First-principles data

| Formula | Case | Functional | Remark | Bader charge on C in the ground state [e] | Final-state Bader charge of C, including the core-hole charge [e] | Number of electrons gained by the adsorbate on core-hole formation from Bader analysis, which overestimates the charge transfer |
|---|---|---|---|---|---|---|
| fluorinated anatase TiO2 (101) with 5.2 terminal F per nm² plus 5.2 bridging F per nm² | C atom (bonded to 2 H, O and C) of intact adsorbed EtOH, areal coverage of 0.86 per square nanometer | r2SCAN on r2SCAN+rVV10 geometries | - | 0.48 | -0.58 | 0.14 |
| Si(100)-(2×1), with one OH and one H on each dimer, and every OH on the same side of the row | C atom (in a molecule with no bond to the surface; bonded to 3 H and C) of intact adsorbed SiMe3(OEt), coverage 0.85 per nm² | r2SCAN on r2SCAN+rVV10 geometries | the surface is metastable, as it has a lower form | 0.03 | -1.09 | 0.06 |